First-principles data

Crystal & Space group & Case & Functional & Result \\
\hline
Ba$_5$Nb$_2$O$_{11}$ & C2/c & (001)-oriented surface & r²SCAN & VBM depth below vacuum 2.84 eV \\
ordered HfGe$_{0.25}$Si$_{0.75}$ & P2$_1$/m & - & r²SCAN & calculated electronic band gap 0.00 eV \\